First-principles data

Cr2Ir5Rh (Amm2) | r²SCAN | paramagnetic Curie–Weiss temperature 126 K
Ba3(BO3)P (P63/mmc), C on P's site | r2SCAN with HSE06 band edges | (+2/+1) level relative to the valence band maximum 0.17 eV
ordered Mg0.25Zn0.75S (P-43m), S(i) | r2SCAN with HSE06 band edges | (0/-2) level relative to the valence band maximum 3.03 eV | (0/-2) level's depth below the conduction band minimum 0.54 eV
Bi3Li3NpS8 (R-3m) | r²SCAN | volume 23.1 Å3/atom
Bi2Te3-type In2Te3, valence-band holes | HSE06+SOC | maximum power factor per unit relaxation time (PF/τ) at 600 K 1.4 ×10¹⁰ W/(m K² s) | maximum power factor per unit relaxation time (PF/τ) at 900 K 1.3 ×10¹⁰ W/(m K² s)
Ba2Ni2Si (R-3m) | r2SCAN+rVV10 | barium electric field gradient (Vzz) -9.31 ×10²¹ V/m² | unsigned quadrupole coupling constant (QCC) of Ba 53.2 MHz | highest ν_NQR(Ba) 26.6 MHz | nickel electric field gradient (Vzz) 4.18 ×10²¹ V/m² | unsigned quadrupole coupling constant (QCC) of Ni 16.4 MHz | highest ν_NQR(Ni) 8.19 MHz
Sn4VZn (P4/mcc) | r2SCAN+SOC | anisotropy constant K -0.36 MJ/m³ | MCA energy -0.29 meV per magnetic atom
B6Mg2Nb (P6/mmm) | r²SCAN | visible transmittance T_vis at a film thickness of 10 nm 39 %
Au (111)/B-terminated ScB2 (0001) | r2SCAN+rVV10 | work of adhesion Wad (at most 2γ_metal) 1.95 J/m2
HfNi2Pt (P4/mmm) | r²SCAN | platinum electric field gradient (Vzz) -12.3 ×10²¹ V/m² | Pt-site field-gradient asymmetry parameter 0.00
PdS2 on PtTe2 | r2SCAN+rVV10 with HSE06 band edges (remark: this method missed its lab check) | ΔEc (top layer relative to the bottom layer) -0.041 eV
LaAuZn4 (Cmcm) | r²SCAN | gold electric field gradient (Vzz) 8.94 ×10²¹ V/m² | Au-site field-gradient asymmetry parameter 0.63
Fm-3m GeTe(100) on Pn-3m SiC2N4(100) | r2SCAN+rVV10 | ideal work of separation (W_sep) 0.15 J/m2 | minimum distance across the interface d_min 3.37 angstrom | interface dipole barrier 0.19 eV
AuKNaP (P2_1/m) | r2SCAN+rVV10 | gold electric field gradient (Vzz) -54.8 ×10²¹ V/m² | Au-site field-gradient asymmetry parameter 0.39 | unsigned quadrupole coupling constant (QCC) of Au 724 MHz | highest ν_NQR(Au) 371 MHz
AuBi2Sr (Cmcm), Au-197 Mossbauer data | r2SCAN+rVV10 | Au Mössbauer ΔEQ 1.49 mm/s | gold electric field gradient (Vzz) 14.0 ×10²¹ V/m² | Au-site field-gradient asymmetry parameter 0.02
Sc2TiZn (P4/mmm) | r2SCAN+SOC | anisotropy constant K 0.017 MJ/m³ | MCA energy 0.0082 meV per magnetic atom
Ga2IrPt (P4/mmm) | r²SCAN | iridium electric field gradient (Vzz) 16.5 ×10²¹ V/m² | Ir-site field-gradient asymmetry parameter 0.00 | unsigned quadrupole coupling constant (QCC) of Ir 326 MHz | highest ν_NQR(Ir) 163 MHz | platinum electric field gradient (Vzz) 10.5 ×10²¹ V/m² | Pt-site field-gradient asymmetry parameter 0.00
Ca4N2Pd (Cmcm), P(N), in the growth environment that most promotes this defect | r2SCAN with HSE06 band edges | energy of defect formation with the Fermi level at the gap centre 1.12 eV
Cd3O2S (Cc) | r²SCAN | one-dimensional rms displacement of Cd atoms at 298 K 0.127 angstrom | one-dimensional rms displacement of O atoms at 298 K 0.114 angstrom | one-dimensional rms displacement of S atoms at 298 K 0.129 angstrom
SrY3 (P-6m2) | r²SCAN | mean atoms-in-molecules (AIM) charge on Sr 0.80 e
CoMgMn3O8 (Cm) | r2SCAN+U | μ_Co -2.59 μ_B
ScAu2Zn2 (I4/mmm) | r²SCAN | unsigned quadrupole coupling constant (QCC) of Au 377 MHz | highest ν_NQR(Au) 188 MHz
FeGaPtRh (I-4m2) | r2SCAN+SOC | Fe orbital moment for magnetization along the c axis 0.064 μ_B | Rh orbital moment for magnetization along the c axis 0.012 μ_B | Pt orbital moment for magnetization along the c axis 0.073 μ_B | Ga orbital moment for magnetization along the c axis -0.003 μ_B | Fe orbital moment for magnetization along the a axis 0.057 μ_B | Rh orbital moment for magnetization along the a axis 0.028 μ_B
TbBi2O4Br (P4/mmm), Fe on Tb's site, in the growth that favours it most | r2SCAN with HSE06 band edges | energy of formation for net charge +1 with the electron chemical potential at the VBM 0.96 eV